First-principles data

SiH₂I₂ adsorbed on the clean AlN(10-10) surface, adsorbed as the whole molecule, 1.08 per square nanometre by r2SCAN+rVV10 (remark: at best metastable, as a reacted form is lower in r2SCAN+rVV10) -> Bader charge on the adsorbate (net, positive for electron loss) -0.06 e, shift in the local vacuum level above the surface upon adsorption 0.21 eV
ZrO₂ with an amorphous structure, one triplet O2 molecule, at the minimum-energy site of one simulation cell, centre 2.26 Å from the closest atom of the guest-free glass, closest contact O···O = 2.31 Å by PBE0-D3(BJ) on r2SCAN+rVV10 geometries (remark: not checked against measurements; a learned potential made the glass; the search can miss sites where the gas takes an electron or reacts) -> incorporation energy relative to the isolated gas species (negative if bound) 0.92 eV
amorphous In-Ga oxide (In:Ga = 1:1), O atom (bonded to 2 In and 1 Ga; 3.31 Å from the defect) at an O vacancy (charge 0; the missing O was bonded to 1 In and 2 Ga; nearest metals Ga at 1.4 Å, In at 1.9 Å, Ga at 2.2 Å, In at 3.6 Å and Ga at 3.7 Å) by LAK on r2SCAN geometries (remark: such values missed their lab check; a learned potential made the glass) -> nuclear quadrupole coupling constant C_Q of ¹⁷O 4.89 MHz
SiH₃Cl* dissociation to SiH₂Cl* + H* on the (111) face of Si-terminated CoSi₂ carrying 1.3 ⁱPr-amd per nm², 1.49 nm² cell, iPr-amd: N,N'-diisopropylacetamidinate by r2SCAN+rVV10//rev-vdW-DF2 (remark: the same calculation in rev-vdW-DF2 missed its lab check on clean surfaces' barriers; DFT didn't follow the whole path) -> reaction barrier measured from the adsorbed reactant 0.37 eV, reverse barrier height, Eb,rev, from products at infinite separation on the surface 1.72 eV
Pd₃Be (#63) by r2SCAN meta-GGA (remark: not checked against measurements) -> ρλ along the a axis at constant λ 9.57 ×10⁻¹⁶ Ω m², ρλ along the b axis at constant λ 12.5 ×10⁻¹⁶ Ω m², resistivity–mean free path product for transport along c, constant-λ approximation 14.9 ×10⁻¹⁶ Ω m², (ρ₀λ)_avg, average over transport directions, constant mean free path 11.9 ×10⁻¹⁶ Ω m²
the aqueous equilibrium [Ag(CH2N5)(H2O)] + CH2N5⁻ ⇌ [Ag(CH2N5)2]⁻ + H2O, ligand, in any protonation state: 5-aminotetrazolate by ωB97M-V/SMD//B3LYP-D4 with 12 explicit outer waters plus a DLPNO-CCSD(T) correction found without them (remark: the same calculation in ωB97M-V/SMD missed its lab check; the method's mean absolute error on like measurements is 2.3 log units) -> log10 of the stability constant at 25 °C 5.7
beta-silicon nitride, Ti_Si–Si_N complex, charge +2, spin 3/2, on the N site with 3 Si at a mean 1.74 Å, about Cs symmetry, nucleus: Si with 4 N at 1.71 to 1.78 Å, 3.09 Å from the atom with the most spin, mean of 2 alike by HSE06 hybrid DFT (remark: the ground state is unsure; the isotropic part lacks core polarization) -> isotropic hyperfine constant a(²⁹Si) -5.61 MHz, silicon-29 dipolar hyperfine coupling constant (A∥ − A_iso)/2 -0.39 MHz
Mo-doped ZnO (P63mc, 6.25% of Zn sites substituted, 2.6×10²¹ cm⁻³), periodic array of neutral dopants, undoped r2SCAN lattice, site symmetry m, no SOC by TASK on r2SCAN geometries (remark: not checked against measurements; another form is close in energy, and other methods may prefer it; dopant states pin the Fermi level, so the carrier count is an estimate) -> computed first moment of the lowest majority-spin in-gap impurity band above the VBM 1.39 eV, computed lower band edge of the lowest impurity band in the majority-spin channel inside the gap, above the valence-band top 1.36 eV, computed top of the lowest impurity band in the majority-spin channel in the band gap, measured from the valence band maximum 1.46 eV, electron filling of the lowest-lying majority-spin impurity band within the bandgap 100 %, fraction on Mo of the lowest majority-spin impurity band in the gap 76 %, fraction on the neighbours of Mo of the lowest majority-spin impurity band in the gap 15 %
first transition state (TS1) along the pathway by which HF breaks the Ge–O bond of Ge(OH)₃-OGe(OH)₃ (a cluster representing GeO₂) in water, 2 further explicit waters, etchant at 1 mol/L, associative path; at this point: Ge-F forms and H transfer by B3LYP-D4/C-PCM -> germanium–oxygen separation along the bond to the leaving group 1.775 Å, unsigned wavenumber of the imaginary mode 176 1/cm, length of the forming Ge–F bond 2.363 Å, angle between the forming bond and the leaving-group bond 82 °
Ag-for-Zr substitution in amorphous Zr₄₁Si₁₁N₄₈, average over sites by PBEsol on r2SCAN geometries (remark: not checked against measurements; a learned potential made the glass; some hops don't start from their lowest state; other atoms move most in some hops; sites were chosen for an easy hop of the host's atom) -> migration barrier into a neighboring Zr vacancy 0.19 eV
gas-phase formation of Hf(NH₂)₃I and HI from Hf(NH₂)₂I₂ and NH₃ by protonolysis by PBE0-D3(BJ)//ωB97X-D3(BJ) (remark: the same calculation in ωB97M-V missed its lab check on transition metals' reaction enthalpies) -> enthalpy of reaction at 298 K 81.6 kJ/mol
amorphous In-Ga-Zn oxide (In:Ga:Zn = 1:2:1), O atom (bonded to 2 Ga and 1 Zn at 1.83 to 1.95 Å), defect-free, quenched sample 5 by r2SCAN meta-GGA (remark: such values missed their lab check; a learned potential made the glass) -> nuclear quadrupole coupling constant C_Q of ¹⁷O 4.68 MHz, EFG asymmetry parameter η 0.55
silicon carbide (#216), O_C at the Si-core Lomer edge dislocation, Burgers vector 1/2⟨110⟩, line along ⟨110⟩, glide plane (001), core structure: 5/7 ring, one defect per 12.3 Å of line by HSE06 on r2SCAN geometries (remark: the same calculation in r2SCAN missed its lab check in Si; the crystal between the cell's cores is strongly sheared) -> binding energy to the dislocation (positive = attractive) at a Fermi level 0.34 eV above the VBM 1.52 eV, binding energy to the dislocation (positive = attractive) at a Fermi level 2.18 eV above the VBM 2.08 eV
hydroxylated monoclinic HfO2(-111), with 2.3 terminal OH and 2.3 bridging OH per nm², S atom (bonded to 2 O, and to O of the surface) of intact adsorbed SO2, coverage 0.76 per nm² by PBEsol ΔSCF on r2SCAN+rVV10 geometries (remark: not checked against measurements; less sure, as electrons probably drifted into a level that the hole pulls down) -> shift in S 2p3/2 core ionisation energy relative to sulfur attached to 2 O in SO₂ gas -2.36 eV
in-plane Ta diffusion at the Rh(111)/TiN(111) coincidence interface (N-terminated TiN), 16:13 coincidence cell, rotation angle 13.9°, TiN strained by -0.4% and -0.4% by r2SCAN meta-GGA (remark: this method missed its lab check; an idealized interface) -> Ta_Rh–V_Rh pair migration barrier along [-101] 2.37 eV, Ta_Rh–V_Rh pair migration barrier along [1-21] 2.37 eV
trigonal Te (P3121), interstitial Ag, in the growth that favours it most, with chemical potentials relative to the elements of -0.12 eV for Ag by r2SCAN+rVV10 with HSE06 band edges (remark: an unsure finite-size correction; a lower state may be missing; not checked against measurements) -> charge-state +1 formation energy (EF at the VB maximum) 0.60 eV, ΔHf (EF = E_VBM + Eg/2) 0.91 eV